Task: estimate the r2SCAN+U+rVV10 and HSE06 result for ZnMn3O10 (space group P1, #1).
Answer: high-frequency dielectric constant ε∞ 4.22, lattice contribution to the permittivity ε_latt 5.23, real part of the refractive index 2.06, birefringence 0.738, reflectance R (hν < Eg) 0.119 and αel 22.0 Å³ per formula unit

Q: What does HSE06 give for HfOS (space group P213)?
A: The high-frequency dielectric constant ε∞ is 6.17, the real part of the refractive index is 2.48, the birefringence is 0.000, the reflectance R (hν < Eg) is 0.181 and the αel is 6.92 Å³ per formula unit.

Task: estimate the r2SCAN and PBEsol result for Gd4TiO4Se4 (space group C2/m, #12) (remark: has imaginary modes).
Answer: high-frequency dielectric constant ε∞ 9.98, real part of the refractive index 3.16, birefringence 1.174, reflectance R (hν < Eg) 0.270, αel 45.8 Å³ per formula unit and highest infrared-active longitudinal optical mode frequency 616 cm⁻¹

Task: estimate the r2SCAN+rVV10 and HSE06 result for CuSb2F12 (space group P-1).
Answer: high-frequency dielectric constant ε∞ 2.20, lattice contribution to the permittivity ε_latt 2.43, real part of the refractive index 1.48, birefringence 0.020, reflectance R (hν < Eg) 0.038 and αel 13.0 Å³ per formula unit